Calculated properties

MgGeP2 in I-42d by r2SCAN => mean atomic volume 22.0 Å^3/atom